First-principles data

Q: What does r²SCAN give for neutral oxygen in an interstitial position in In5P3AsSb (space group Cm) (30-atom cell, from the pure elements)?
A: The formation enthalpy is -1.47 eV.

Task: estimate the PET-MAD-S 1.6 (machine-learned potential) result for a neutral vacancy on the antimony sublattice in LaPtSb (space group P63mc) (24-atom cell, from the pure elements).
Answer: formation enthalpy 3.04 eV

Q: What does r²SCAN give for a neutral vacancy on the scandium sublattice in Sc6BiO12 (space group R-3) (38-atom cell, from the pure elements)?
A: The formation enthalpy is 12.83 eV.

Q: What does r²SCAN give for a neutral Zr vacancy (13-fold site) in Zr2Nb (space group P4/nmm) (24-atom cell, Nb-rich)?
A: The formation enthalpy is 2.81 eV.

Task: estimate the PBEsol result for a neutral rhodium antisite on the manganese site in TiMnRhSn (space group F-43m) (32-atom cell, from the pure elements).
Answer: formation enthalpy -0.76 eV

Q: What does optB88-vdW give for a neutral vacancy on the strontium sublattice in Na2SrO2 (space group P-3m1) (45-atom cell, from the pure elements) (remark: doubtful: it includes the strain energy of another functional's geometry)?
A: The formation enthalpy is 7.68 eV.

Task: estimate the MS1 result for a neutral vacancy on the rhodium sublattice in Rh2NiGa3 (space group P4/mmm) (24-atom cell, from the pure elements) (remark: doubtful: it includes the strain energy of another functional's geometry).
Answer: formation enthalpy 1.43 eV

Q: What does HSE06 give for a neutral vacancy on the oxygen sublattice (4-fold site) in Ca2BiSbO6 (space group R3) (40-atom cell, from the pure elements) (remark: doubtful: it includes the strain energy of another functional's geometry)?
A: The formation enthalpy is 4.11 eV.

Task: estimate the r2SCAN+SOC result for a neutral vacancy on the indium sublattice in Au9CuIn2 (space group P4/mmm) (24-atom cell, from the pure elements) (remark: doubtful: it includes the strain energy of another functional's geometry).
Answer: formation enthalpy 0.79 eV

Task: estimate the PET-OMat-S (machine-learned potential) result for a neutral Co-on-Ti antisite (12-fold site) in Ti6CoSe2 (space group P31m) (27-atom cell, from the pure elements).
Answer: formation enthalpy 0.85 eV

Q: What does mBEEF give for a neutral Rb vacancy in FrRbSb3 (space group Fmmm) (30-atom cell, from the pure elements)?
A: The formation enthalpy is 2.10 eV.

Task: estimate the LDA result for a neutral Ca vacancy in BaCaMgAu2 (space group I-4m2) (25-atom cell, from the pure elements) (remark: doubtful: it includes the strain energy of another functional's geometry).
Answer: formation enthalpy 2.18 eV